Compound & Space group & System & Theory & Remark & Highest phonon wavenumber at q = 0 (without LO–TO splitting) [1/cm] \\
\hline
KSrSiO3F & P-6m2 & constrained to the KSrCO3F lattice & GGA-PBEsol & without LO-TO splitting & 1182 \\